Pnma Sr3SiO(100)/Pm-3m BaZrO3(110) heterojunction | r2SCAN+rVV10 with HSE06 band edges | valence band lineup (Sr3SiO measured from BaZrO3): 4.55 eV | conduction band lineup (Sr3SiO measured from BaZrO3): 0.554 eV
P4/mmm TiAl(110)/P4/mmm MnPd(001) interface | r2SCAN+rVV10 | shortest distance across the interface: 2.78 Å | contact potential difference: -0.249 eV
Im-3m Nb(100)/Fm-3m CaSe(100) interface | r2SCAN+rVV10 | shortest distance across the interface: 2.74 Å | interfacial dipole energy: 1.18 eV
I-42m Cu2HgSiTe4(001)/F-43m InP(100) heterojunction, coincidence cell 2 | r2SCAN+rVV10 with HSE06 band edges | valence band lineup (Cu2HgSiTe4 measured from InP): -0.164 eV | conduction band lineup (Cu2HgSiTe4 measured from InP): -0.853 eV
single-layer GaSe in contact with Pb(111) | r2SCAN+rVV10 | unrelaxed work of adhesion: 0.306 J/m^2 | equilibrium interlayer distance deq: 3.49 Å | work function Φ of the contact: 3.82 eV | change in vacuum level upon adsorption of the 2D material: 0.106 eV
junction between Cd0.875Mg0.125S0.625Te0.375 and Hg0.4375Zn0.5625S0.25Te0.75 on a (110) GaSb substrate | HSE06+SOC | conduction band lineup (Hg0.4375Zn0.5625S0.25Te0.75 measured from Cd0.875Mg0.125S0.625Te0.375): -0.191 eV | valence band lineup (Cd0.875Mg0.125S0.625Te0.375 measured from Hg0.4375Zn0.5625S0.25Te0.75): -0.498 eV | calculated energy gap of Cd0.875Mg0.125S0.625Te0.375: 1.38 eV | calculated energy gap of Hg0.4375Zn0.5625S0.25Te0.75: 0.696 eV
P2_1/c La2SiO5(10-1)/I4/mmm Sr4As2O(001) interface | r2SCAN+rVV10 | W_sep: 0.876 J/m^2 | shortest distance across the interface: 2.38 Å | interfacial dipole energy: 0.0172 eV
P6_3/mmc Ti2AlC(0001)/Amm2 BaTiO3(100) interface | r2SCAN+rVV10 (remark: this method failed a lab check: work of separation) | W_sep: 3.15 J/m^2
bilayer with MoSi2N4 on top of WSe2 | r2SCAN+rVV10 with HSE06 band edges | conduction band lineup (MoSi2N4 measured from WSe2): -0.0934 eV
bilayer with PbI2 on top of MoSTe | r2SCAN+rVV10 with HSE06 band edges (remark: this method failed a lab check: barrier for holes) | valence band lineup (MoSTe measured from PbI2): 2.04 eV
P4/mmm SrNb4O6(001)/P6_3/mmc BaAgP(10-10) interface | r2SCAN+rVV10 (remark: this method failed a lab check: work of separation) | W_sep: 0.700 J/m^2
single-layer BiOBr in contact with TiN(100) | r2SCAN+rVV10 | unrelaxed work of adhesion: 0.556 J/m^2 | equilibrium interlayer distance deq: 3.07 Å | work function Φ of the contact: 2.81 eV | change in vacuum level upon adsorption of the 2D material: 1.30 eV
F-43m BP(110)/Pnma CaTiO3(001) heterojunction | r2SCAN+rVV10 with HSE06 band edges | valence band lineup (BP measured from CaTiO3): 3.49 eV | conduction band lineup (BP measured from CaTiO3): 1.51 eV
junction between Al0.3125Ga0.6875As0.5625P0.4375 and InAlP (In content 25%) on a (001) In0.25Al0.75P substrate | HSE06+SOC | conduction band lineup (In0.25Al0.75P measured from Al0.3125Ga0.6875As0.5625P0.4375): -0.349 eV | valence band lineup (Al0.3125Ga0.6875As0.5625P0.4375 measured from In0.25Al0.75P): 0.538 eV | calculated energy gap of Al0.3125Ga0.6875As0.5625P0.4375: 2.01 eV | calculated energy gap of In0.25Al0.75P: 2.20 eV
F-43m GaAs(111)B/P6_3/mmc CaIn2P2(0001) interface, coincidence cell 2 | r2SCAN+rVV10 | W_sep: 1.65 J/m^2 | shortest distance across the interface: 2.57 Å | interfacial dipole energy: 0.999 eV
Cr(110) on Sc2O3(110) | r2SCAN+rVV10 with HSE06 band edges | electron barrier height: 1.41 eV
Fd-3m TiW(100) [bcc (100)]/P2_12_12 As2SO6(001) interface | r2SCAN+rVV10 (remark: this method failed a lab check: work of separation) | W_sep: 2.34 J/m^2
F-43m BP(100)/Pmc2_1 ScAlN2(010) [wurtzite (10-10)] heterojunction | r2SCAN+rVV10 with HSE06 band edges | valence band lineup (BP measured from ScAlN2): 2.31 eV | conduction band lineup (BP measured from ScAlN2): 0.0455 eV
BaGa6Ir (P4/mmm), (001) surface plane | r²SCAN | surface formation energy: 1.06 J/m^2
ZrSe3 on ZrNCl | r2SCAN+rVV10 | interfacial binding energy (Eb): 13.7 meV Å⁻² | van der Waals gap: 3.46 Å | interface dipole potential step: 0.0369 eV
Pnma MoO3(100)/I-42m Cu2WS4(001) heterojunction | r2SCAN+rVV10 with HSE06 band edges | valence band lineup (MoO3 measured from Cu2WS4): -2.14 eV | conduction band lineup (MoO3 measured from Cu2WS4): -1.23 eV
bilayer with HfSeS on top of PtS2 | HSE06 with r2SCAN's spin-orbit shift | calculated energy gap of PtS2: 2.62 eV | calculated energy gap of HfSeS: 1.41 eV
P4/mmm FePt(001)/P4/nmm CaHI(001) interface | r2SCAN+rVV10 | shortest distance across the interface: 2.89 Å | interfacial dipole energy: 1.14 eV
Pm-3m LaMg(100) on Pca21 CoAsS(010) | r2SCAN+rVV10 (remark: this method failed a lab check: work of separation) | W_sep: 2.56 J/m^2
Pnma SrTa2O6(100) on P21/m HfSe3(001) | r2SCAN+rVV10 with HSE06 band edges | valence band lineup (SrTa2O6 measured from HfSe3): -1.75 eV | conduction band lineup (SrTa2O6 measured from HfSe3): 2.23 eV
alpha-gallium orthoarsenate | HSE | calculated bandgap energy: 5.41 eV
P4_2/mnm TiO2(100)/Pn-3m Ag2O(100) interface | r2SCAN+rVV10 | shortest distance across the interface: 1.80 Å | interfacial dipole energy: 1.85 eV
amorphous Si0.9Al0.1N1.3 on GaN | r²SCAN (remark: a learned potential made the glass) | volumetric mass density of the gate dielectric: 2.79 g/cm3 | ε∞ of the gate dielectric: 3.90
R-3m RbDyO2(10-11) on I-42d AgInS2(110), fit 2 | r2SCAN+rVV10 with HSE06 band edges (remark: 4f levels left out) | valence band lineup (RbDyO2 measured from AgInS2): -0.339 eV | conduction band lineup (RbDyO2 measured from AgInS2): 3.24 eV
Fm-3m Ag(111)/P6_3/mmc Sc2O2S(0001) contact | r2SCAN+rVV10 with HSE06 band edges (remark: this method failed a lab check: a barrier's change between two metals on one substrate) | electron barrier height: 0.964 eV | hole barrier height: 2.28 eV
Pmn2_1 Cu2ZnSiS4(110)/R-3m RbTbSe2(10-14) heterojunction, coincidence cell 2 | r2SCAN+rVV10 with HSE06 band edges (remark: 4f levels left out) | valence band lineup (Cu2ZnSiS4 measured from RbTbSe2): -0.0259 eV | conduction band lineup (Cu2ZnSiS4 measured from RbTbSe2): 0.136 eV
Ge0.90625Sn0.09375/Ge0.9375Sn0.0625 on Ge0.90625Sn0.09375(001) | HSE06+SOC | conduction band lineup (Ge0.9375Sn0.0625 measured from Ge0.90625Sn0.09375): 0.0214 eV | valence band lineup (Ge0.90625Sn0.09375 measured from Ge0.9375Sn0.0625): 0.0194 eV | calculated energy gap of Ge0.90625Sn0.09375: 0.363 eV | calculated energy gap of Ge0.9375Sn0.0625: 0.404 eV